First-principles data

At the DFT (r2SCAN) level, O18Sc2Se6Sr3 (R-3c) shows a computed least direct gap of 4.46 eV.